Calculated properties

When a V_O-As_Si pair in α-quartz silicon dioxide in #154 (net spin 0 μB at charge +1 and 1 μB at charge 0, in a metastable form at charge +1) is calculated with DD-r2SCAN (remark: such values missed their lab check), the ΔE_rel at q = +1, initial geometry q = 0 is 2.05 eV and the ΔE_rel at q = 0, initial geometry q = +1 is 2.32 eV.

When interstitial W in wurtzite GaN in P63mc (net spin 1 μB at charge +3 and 2 μB at charge +2, in a metastable form at charge +2) is calculated with r2SCAN meta-GGA (remark: such values missed their lab check), the ΔE_rel at q = +3, initial geometry q = +2 is 0.67 eV, the dimensionless Huang–Rhys coupling constant S for the defect relaxing in charge state +3 from its charge +2 geometry is 30, the effective vibrational energy ħΩ of the charge +3 state along the +3/+2 configuration coordinate is 19 meV, the effective vibrational energy ħΩ of the charge +2 state along the +3/+2 configuration coordinate is 16 meV and the full width at half maximum of the emission band at 0 K for hole capture at charge +2 is 0.36 eV.